Calculated properties

GaN (11-20) surface, otherwise clean, reaction NH3(g) + H* → NH2* + H2(g) (exchange with a surface group; the molecule's H atom bonds to the surface group's H atom, and the rest of the molecule stays on the surface) at a surface Ga atom, 1.14 nm² surface cell
functional: r2SCAN+rVV10
remark: the saddle covers only a later part of the step
d(H–H) at the TS (bond formed): 0.79 Å
R(N-H) in the transition-state geometry, bond broken: 2.02 Å
R(Ga-H) in the transition-state geometry, bond broken: 3.59 Å
lower bound on the imaginary frequency of the transition state: 139 1/cm

isolated neutral Sb–Ir atom pair, lowest electronic state found, unrestricted calculation
functional: scalar-relativistic r2SCAN
N↑ − N↓ at 1 Å separation: 2
N↑ − N↓ at 1.1 Å separation: 2
N↑ − N↓ at 1.2 Å separation: 2
N↑ − N↓ at 1.3 Å separation: 2
N↑ − N↓ at 1.4 Å separation: 0.00
N↑ − N↓ at 1.5 Å separation: 0.00

the gas-phase reaction Al(NEt2)3 → AlH(NEt2)2 + EtN=CHMe
functional: r2SCAN-D4//PBE0-D3(BJ)
remark: not checked against measurements
molar enthalpy of reaction, Δ_rH_m, at 298 K: 147.5 kJ/mol

bare Ir(111) slab, C atom (in C14H17Ru; bonded to 3 H and C) of the adsorbed product of the step Ru(EtCp)2 → C14H17Ru* + H* (Ru(EtCp)2 dissociates at a C-H bond of an ethyl's CH3), surface coverage 0.98 nm⁻²
functional: r2SCAN on r2SCAN+rVV10 geometries
remark: the product may have lower forms
ground-state Bader charge of C: -0.01 e
Bader charge of C with the core hole (hole charge included): -1.07 e
Bader electrons gained by the adsorbate upon core-hole creation (overestimates the charge transfer): 0.45

[In(C6H6NO6)(H2O)3](aq), capped octahedral, singlet, ligand bound by 1 amine N and 3 carboxyl O; ligand, in any protonation state: nitrilotriacetate
functional: B3LYP-D4/C-PCM with no outer waters
bond length r(O-H) at the H bearing the most positive charge: 0.972 Å
zero-point energy: 539.4 kJ/mol
coordination number of indium: 7

bare Cu(111) slab, C atom (in CH3Cl2Si; bonded to 3 H and Si) of reacted SiMeCl3 (split into CH3Cl2Si (on Cu) and Cl (on Cu)), surface coverage 1.14 nm⁻²
functional: r2SCAN ΔSCF on r2SCAN+rVV10 geometries
remark: its lab check passed, but had no case like this; other products may be lower
carbon 1s electron binding energy below the Fermi level after calibration against a single experimental peak: 283.84 eV

the gas-phase dissociation InMeF2⁺ → InF2⁺ + CH3
functional: ωB97M-V//ωB97X-D3(BJ)
remark: not checked against measurements
ΔE of dissociation at 0 K: 1.21 eV

gas-phase dissociative ionization e⁻ + InCl(NMe3) → In(NMe3) + Cl⁺ + 2 e⁻
functional: r2SCAN-D4//ωB97X-D3(BJ)
remark: not checked against measurements
thermochemical reaction threshold ΔE(0 K): 17.64 eV